Al3B4N7 (R3m, rhombohedral), under 2.5 GPa pressure
functional: PBEsol+D3(BJ)
calculated E_gap: 2.98 eV

AlBN2 (Pmn2_1, orthorhombic), (001)-plane biaxial strain: -1%
functional: r²SCAN
E(ε) − E(0): 3.388 meV per atom
average in-plane stress (tensile positive): -6.463 GPa

CaLaIrNi (Amm2, orthorhombic)
functional: PET-OMat-S (machine-learned potential)
enthalpy of formation: -0.41 eV/atom

Cs2AuBr (R3m, rhombohedral)
functional: r²SCAN
remark: doubtful
hole eff. mass (directional harmonic avg.): 5.854 m_e

AgIn3As2Se2 (P-4m2, tetragonal)
functional: MS0
atomic volume: 28.4 Å³ per atom

Mg2Hg2ZnS5 (Cm)
functional: GGA-PBEsol
remark: doubtful
average high-frequency dielectric constant: 6.372
n∞ (orientational average): 2.524

KAuO (I4/mmm)
functional: r²SCAN
lowest zone-center optical phonon frequency (negative if imaginary): 38.72 cm^-1

HfS2 (R-3m)
functional: DFT-LDA
energy relative to the 1T phase: 12.37 meV per atom